1. Sc2CdS4 (R-3m, No. 166): rSCAN calculated Eg^dir 2.740 eV; vs experimental value: Sc2CdS4 (spinel, Fd-3m): optical gap = 2.3 eV (optical absorption)
2. Ca2ZnWO6 (Fm-3m): LDA calculated Eg^dir 2.821 eV
3. CaSrTeO5 (P1, No. 1): r²SCAN calculated Eg^dir 3.523 eV
4. C4F6 (R-3m, No. 166), under 6 GPa: TASK calculated Eg^dir 6.921 eV
5. PbIn2SnO6 (R-3): HSE06 calculated Eg^dir 3.156 eV
6. Ti3Br2Cl4 (P3m1, No. 156), in the Zr3Br2Cl4 lattice: rev-vdW-DF2 calculated Eg^dir 0.386 eV
7. ordered In0.6Al0.4P0.2Sb0.8 (Cm, No. 8): HSE06 calculated Eg^dir 0.828 eV
8. ScLaH2I4 (C2/m, No. 12): HSE03 calculated Eg^dir 3.095 eV, direction-averaged hole mass mh (harmonic mean) 1.378 m₀
9. MgCdHg2Se4 (I-42m), +2% biaxial strain in the (110) plane: SG4 (remark: doubtful: the gap is so narrow that the bands may be crossed or inverted) calculated Eg^dir 0.064 eV
10. CF4 (C2/c, No. 15): vdW-DF-cx calculated Eg^dir 10.78 eV
11. NbS2H (R3m, No. 160): DD-RSH-CAM calculated Eg^dir 2.786 eV
12. AlIn5As2P4 (P1, No. 1): TPSSh calculated Eg^dir 1.426 eV
13. Ge6SnSi3C6 (Pm), -1% biaxial strain in the (001) plane: HSE06 calculated Eg^dir 0.974 eV, elastic strain energy 3.524 meV atom⁻¹, average in-plane normal stress (+ tensile, − compressive) -3.963 GPa
14. MgCd2Hg2Se5 (I-4m2), -0.8% biaxial strain in the (001) plane: HSE06 calculated Eg^dir 0.958 eV, elastic strain energy 0.564 meV atom⁻¹, average in-plane normal stress (+ tensile, − compressive) -0.366 GPa
15. ordered CdPbSe0.5Te1.5 (Fmm2, No. 42): mBJ calculated Eg^dir 1.453 eV
16. Cd3SeTe2 (I-4m2, No. 119), in the Hg3SeTe2 lattice: HSE06 calculated Eg^dir 1.399 eV